* NiSi2, slab cut parallel to the (111) plane, thickness ≈ 9 Å, Cu substituted for the outermost Si: GGA-PBE WF 4.21 eV
* fluorite-type CoSi2, (111) facet, slab thickness = 12.3 Å: r²SCAN WF 5.15 eV; vs observed: CoSi2 (Fm-3m): work function = 4.4 eV (approximate mid-value of reported values)
* MgCdZn2O4 [Amm2], (010) facet, slab thickness = 3.9 Å: PBE+D3 WF 5.62 eV
* MgIn, slab cut parallel to the (110) plane, ~9 Å thick ({100} of the parent cubic lattice), outermost In replaced by Al: GGA-PBEsol WF 3.97 eV
* fluorite-type PtIn2, (111) facet, slab thickness = 18.7 Å: revPBE WF 3.89 eV
* rock-salt ScN [Fm-3m], (001) surface, 15.8 Å film: GGA-PBE WF 3.57 eV
* NiAl5 [P2/m], (001) facet, slab thickness = 12.9 Å: r²SCAN (remark: doubtful: the cells may differ in a second way, such as a distortion that only some of them made, so their differences needn't come from the stated change) WF 4.10 eV
* Ti2HfCN2 [P-3m1], (10-10) facet, slab thickness = 8.0 Å: WC WF 3.69 eV
* inverse Heusler Mn2CoAl, (110) facet, slab thickness = 6.0 Å: SCAN (remark: doubtful) WF 4.60 eV
* LaZn2 [Imma], (110) facet, slab thickness = 9.8 Å: GGA-PBEsol WF 3.16 eV
* MnAu2Al [Fm-3m], (110) facet, slab thickness = 4.5 Å: RPBE WF 4.36 eV
* hexagonal NiSe [P63/mmc], (10-10) facet, slab thickness = 9.4 Å: PW91 WF 5.00 eV
* Ti2CN [Cmmm], (010) facet, slab thickness = 10.6 Å: GGA-PBEsol WF 3.49 eV
* Zr2Ti2Te3Se5, two-dimensional structure: r²SCAN WF 5.14 eV
* Ti2NP [R-3m], (11-20) facet, slab thickness = 4.8 Å: GGA-PBE WF 4.21 eV
* ZrTiN2 [P-6m2], (11-20) facet, slab thickness = 7.6 Å: GGA-PBEsol WF 3.65 eV
* tetragonal LaC2 [I4/mmm], (110) surface, 5.6 Å film: GGA-PBE WF 2.21 eV
* HfZrN [Cmmm], (100) facet, slab thickness = 3.7 Å: AM05 WF 3.23 eV
* Ag2CuSn [P21/m], (010) surface, 6.9 Å film: r²SCAN WF 4.50 eV
* orthorhombic InS, (010) facet, slab thickness = 5.3 Å: rSCAN WF 4.78 eV
* PtNiGeSi [P4mm], (110) facet, slab thickness = 7.0 Å: LDA WF 4.92 eV
* ZrTi3N4 [C2/m], (010) facet, slab thickness = 7.6 Å: GGA-PBEsol WF 2.95 eV
* Si2CGe [P-4m2], (100) facet, slab thickness = 12.2 Å: r²SCAN (remark: doubtful) WF 4.49 eV
* MnP-type NiSi [Pnma], (001) facet, slab thickness = 8.3 Å: revPBE WF 4.31 eV; vs observed: NiSi (Pnma): work function = 4.82 eV
* L11 PtCu [R-3m], (10-10) surface, 4.7 Å film: BLYP WF 4.98 eV
* Co5Ge2Si3 [C2/m], (100) surface, 6.0 Å film: GGA-PBEsol WF 4.85 eV
* ZrCl, two-dimensional structure: GGA-PBE WF 3.85 eV
* Zr2CN [P4/mmm], (110) facet, slab thickness = 4.6 Å: LDA WF 2.91 eV
* Li2TaSbN4 [C2/m], (010) facet, slab thickness = 4.6 Å: GGA-PBE WF 4.59 eV
* YGa2 [P6/mmm], (11-20) surface, 10.6 Å film: r²SCAN WF 4.40 eV
* FeB-type YNi, (010) facet, slab thickness = 8.2 Å: r²SCAN WF 3.38 eV
* TiTaC [P3m1], (11-20) facet, slab thickness = 9.2 Å: GGA-PBEsol WF 3.46 eV